Calculated properties

We ran DFT-r2SCAN on O<sub>3</sub>PdTe in P2<sub>1</sub>/m and found that its mean electron effective mass is 0.64 electron masses.

When InSnTe in R-3m is calculated with HSE06+D3(BJ) (remark: doubtful: the gap is so narrow that the bands may be inverted), the mean electron effective mass is 0.04 electron masses.

We ran rVV10 on Sc4Se3STe2 in Cm (remark: doubtful: the gap is so narrow that the bands may be inverted) and found that its mean electron effective mass is 0.48 electron masses.

We ran rev-vdW-DF2 on Al2Te5 in Cmc21 and found that its mean electron effective mass is 0.32 electron masses.

We ran PBEsol+D3(BJ) on CsKRb2Ca4As4 in I4mm and found that its mean electron effective mass is 0.24 electron masses.

When ZnIn2S4 in P-42m is calculated with HLE17, the mean electron effective mass is 0.26 electron masses.

When Ga<sub>2</sub>Se<sub>4</sub>Te in I4/m is calculated with DFT-r2SCAN, the mean electron effective mass is 0.26 electron masses.

When In<sub>2</sub>STe in Ima2 is calculated with r²SCAN-L (remark: doubtful: the gap is so narrow that the bands may be inverted), the mean electron effective mass is 0.37 electron masses.

We ran DFT-PBEsol on K<sub>2</sub>S<sub>4</sub>SrZn<sub>2</sub> in C2/m and found that its mean electron effective mass is 0.28 electron masses.

We ran LAK on B<sub>3</sub>BrCl<sub>2</sub>O<sub>9</sub>Sn<sub>6</sub> in R3 and found that its mean electron effective mass is 0.90 electron masses.

We ran PBEsol+D3(BJ) on AgAu<sub>3</sub>Ca<sub>2</sub>Ge<sub>2</sub>S<sub>4</sub>Se<sub>4</sub> in P2 and found that its mean electron effective mass is 0.33 electron masses.

We ran DFT (LDA) on BaLi<sub>2</sub>SSe<sub>3</sub>Si in Cm and found that its mean electron effective mass is 0.39 electron masses.

When a sheet of CrS<sub>2</sub> in R3m (number of layers: 3) is calculated with HSE06+D3, the mean electron effective mass is 0.66 electron masses.

When Mg₃SnSTe₂Se in No. 8 is calculated with OFR2, the mean electron effective mass is 0.33 electron masses.

We ran DFT-r2SCAN on Cs2RuF2IBr3 in Fmm2 (remark: doubtful) and found that its mean electron effective mass is 5.92 electron masses.

We ran DFT-r2SCAN on a sheet of BiSbTe2Se and found that its mean electron effective mass is 0.12 electron masses.

When H<sub>6</sub>Li<sub>2</sub>O<sub>3</sub>S in Amm2 is calculated with PBEsol+D3, the mean electron effective mass is 0.43 electron masses.

We ran HISS on AgF<sub>4</sub>Sc in P2<sub>1</sub>/c and found that its mean electron effective mass is 0.64 electron masses.

When BaSrAg2Sb2Se6 in Pm is calculated with DFT (LDA), the mean electron effective mass is 0.22 electron masses.

We ran DFT-PBEsol on Ba2Sc2CuAgSe6 in Pm and found that its mean electron effective mass is 0.49 electron masses.

When AgBa<sub>2</sub>HfLiS<sub>5</sub> in P-1 is calculated with DFT-r2SCAN, the mean electron effective mass is 0.52 electron masses.

When Al<sub>2</sub>InN<sub>4</sub>Sc in C2/m is calculated with DFT-r2SCAN, the mean electron effective mass is 0.60 electron masses.

We ran DFT-PBEsol on OPbSb<sub>2</sub>Sr<sub>3</sub> in I4mm (remark: doubtful) and found that its mean electron effective mass is 0.51 electron masses.

When Cd<sub>2</sub>GaLiS<sub>4</sub> in I-42m is calculated with DFT-PBEsol, the mean electron effective mass is 0.21 electron masses.

When O<sub>2</sub>Sb<sub>2</sub>Se<sub>3</sub>Sr<sub>2</sub> in C2/m is calculated with OFR2, the mean electron effective mass is 0.31 electron masses.

When MgMoO<sub>4</sub> in C2/c is calculated with DFT (LDA), the mean electron effective mass is 2.71 electron masses.

We ran rev-vdW-DF2 on GePdS<sub>2</sub>Se in C2/m and found that its mean electron effective mass is 0.35 electron masses.

When F<sub>6</sub>Pb<sub>2</sub>Sr in Immm is calculated with rev-vdW-DF2, the mean electron effective mass is 0.74 electron masses.

We ran DFT-HSE06 on BiGa<sub>2</sub>O<sub>8</sub>Sb in Cmmm and found that its mean electron effective mass is 0.20 electron masses.

When Ca<sub>2</sub>H<sub>4</sub>Pd in I4/mmm is calculated with DFT-r2SCAN, the mean electron effective mass is 0.24 electron masses.

When SeTe<sub>2</sub>Zn<sub>3</sub> in P6<sub>3</sub>mc is calculated with DFT-PBEsol, the mean electron effective mass is 0.09 electron masses.

When CuInMg<sub>2</sub>S<sub>4</sub> in I-42m is calculated with EV93, the mean electron effective mass is 0.27 electron masses.